First-principles data

* Zr5Pb3S (space group P63/mcm), (0001) surface, ending in half a plane of Zr2S over Zr3Pb3: r2SCAN displacement of surface zirconium atoms away from the middle of the slab -0.28 angstrom, displacement of surface sulfur atoms away from the middle of the slab -0.04 angstrom
* Ru2Pt3 (space group R-3m), (10-11) surface, ending in Pt over Ru, Pt and Ru: r2SCAN displacement of surface platinum atoms away from the middle of the slab -0.21 angstrom